Calculated properties

Task: estimate the DFT (r2SCAN) result for an O vacancy with added 2 F near the interface of amorphous Al2O3 on β-Ga2O3(-201) (0.7 Å into the amorphous Al2O3 from interface 2) (remark: one site in one model; includes a wider rearrangement of the stack; not checked against measurements).
Answer: binding energy (positive if bound) relative to 2 separate atoms of interstitial F 4.5 Å into the β-Ga2O3 (Fermi level at the CBM of β-Ga2O3) 6.63 eV